DFT results

Crystal	Case	Functional	Remark	Bond cleavage energy at 0 K [eV]
the gas-phase dissociation Ru(allyl)Cl(CO)3 → Ru(allyl)Cl(CO)2 + CO	-	r²SCAN-D4//ωB97X-D3(BJ)	not checked against measurements	1.63
the gas-phase dissociation Ti(NMe2)2(OH)2 → Ti(NMe2)2(OH) + OH	-	PBE0-D3(BJ)//ωB97X-D3(BJ)	not checked against measurements	4.66
gas-phase dissociation AuMe2 → AuMe + CH3	-	r²SCAN-D4//ωB97X-D3(BJ)	not checked against measurements	1.15
the gas-phase dissociation PH(iPr) → PH + iPr	-	PBE0-D3(BJ)//ωB97X-D3(BJ)	not checked against measurements	2.59
gas-phase dissociation RhCp(NH3) → RhCp + NH3	-	ωB97M-V//ωB97X-D3(BJ)	not checked against measurements	0.99
gas-phase dissociation ZnMe(NHtBu) → Zn(NHtBu) + CH3	-	r²SCAN-D4//ωB97X-D3(BJ)	not checked against measurements	3.01
gas-phase dissociation Mo(NtBu)2(OH)2 → Mo(NtBu)(OH)2 + NtBu	-	ωB97M-V//ωB97X-D3(BJ)	not checked against measurements; a ground state's spin is unsure	4.37
gas-phase dissociation TaEtCl4 → TaEtCl3 + Cl	-	ωB97M-V//ωB97X-D3(BJ)	not checked against measurements	3.78
Al(AsH₃) + Cl channel of gas-phase AlCl(AsH₃) dissociation	-	CCSD(T)//ωB97X-D3(BJ)	not checked against measurements	5.03
gas-phase dissociation Ta(OMe)5 → Ta(OMe)4 + OCH3	-	r²SCAN-D4//ωB97X-D3(BJ)	not checked against measurements	4.28
InFBr + F channel of gas-phase InF₂Br dissociation	-	ωB97M-V//ωB97X-D3(BJ)	not checked against measurements	4.42
gas-phase dissociation SiH3(dmp) → SiH3 + dmp	dmp: 3-dimethylaminopropyl	B2GP-PLYP-D3(BJ)//ωB97X-D3(BJ)	not checked against measurements	3.60
gas-phase dissociation CoCl2(SMe2) → CoCl(SMe2) + Cl	-	B2GP-PLYP-D3(BJ)//ωB97X-D3(BJ)	not checked against measurements	3.27
the gas-phase dissociation SnCl2(OMe) → SnCl2 + OCH3	-	r²SCAN-D4//ωB97X-D3(BJ)	not checked against measurements	1.32
gas-phase dissociation AsMe2(NCO) → AsMe2 + NCO	-	B2GP-PLYP-D3(BJ)//ωB97X-D3(BJ)	not checked against measurements	3.61
gas-phase dissociation TeMe(SMe) → Te(SMe) + CH3	-	CCSD(T)//ωB97X-D3(BJ)	not checked against measurements	2.14
ClO + F channel of gas-phase ClOF dissociation	-	CCSD(T)//ωB97X-D3(BJ)	not checked against measurements	1.54
WClBr + Br channel of gas-phase WClBr₂ dissociation	-	CCSD(T)//ωB97X-D3(BJ)	not checked against measurements; a ground state's spin is unsure	3.74
gas-phase dissociation Nb(NtBu)Cl2 → Nb(NtBu)Cl + Cl	-	PBE0-D3(BJ)//ωB97X-D3(BJ)	not checked against measurements	4.89
B(OH₂) + Cl channel of gas-phase BCl(OH₂) dissociation	-	r²SCAN-D4//ωB97X-D3(BJ)	not checked against measurements	5.00
BCl₂(PH₃) + Cl channel of gas-phase BCl₃(PH₃) dissociation	-	PBE0-D3(BJ)//ωB97X-D3(BJ)	not checked against measurements	4.32
gas-phase dissociation Zr(NH2)2(NMe2) → Zr(NH2)(NMe2) + NH2	-	r²SCAN-D4//ωB97X-D3(BJ)	not checked against measurements; a ground state's spin is unsure	4.38
gas-phase dissociation PMe2(iPr) → PMe(iPr) + CH3	-	B2GP-PLYP-D3(BJ)//ωB97X-D3(BJ)	not checked against measurements	3.05
AsCl₂ + O channel of gas-phase AsOCl₂ dissociation	-	ωB97M-V//ωB97X-D3(BJ)	not checked against measurements	3.20